WC predicts that CrTiC(11-20) (space group R3m, rhombohedral) (slab thickness = 8.9 Å) has an electron work function of 3.35 eV.
DD-RSH-CAM predicts that 4H-silicon carbide (space group P63mc, hexagonal) has a calculated widest DOS gap near the Fermi level EF of 3.377 eV and a calculated HOMO-LUMO energy gap ΔEHL of 3.377 eV. In the lab, it shows a band gap of 3.2 eV (4H, 298 K).
MGGAC predicts that NaClF2(10-10) (space group R-3m, rhombohedral) (slab thickness = 8.6 Å) has a VBM depth below vacuum of 7.55 eV.
r²SCAN+D3(BJ) gives Rh3Ta(0001) (space group P63/mmc, hexagonal) (slab thickness = 19.9 Å) an average DOS within approximately ±0.2 eV of the Fermi level of 0.679 states/eV per atom.
r²SCAN+SOC predicts that IrRu5Ti6 (space group Immm, orthorhombic) has an average DOS within approximately ±0.4 eV of the Fermi level of 0.411 states/eV per atom.
DFT-PBEsol predicts that MnZrBa2O6 (space group Fm-3m, cubic) (remark: not the ground state) has a maximum local spin moment of 2.479 Bohr magnetons, a Poisson's ratio from the Hill-averaged bulk and shear moduli of 0.243, a longitudinal wave speed cL in a polycrystal of 6.908 km s⁻¹, a transverse elastic wave velocity in the polycrystal of 4.024 km s⁻¹ and an elastic Debye temperature θD of 566.9 K.
DFT-PBEsol predicts that Al2Ga3As5(100) (space group I-4m2, tetragonal) (slab thickness = 4.0 Å) has a CBM depth below vacuum of 3.80 eV.
PBEsol+DMFT predicts that Cu4CoSi2S7 (space group C2) (remark: not the ground state) has a maximum PM-phase persistent d-shell moment of 2.802 Bohr magnetons and a largest instantaneous d-shell magnetic moment of 2.852 Bohr magnetons.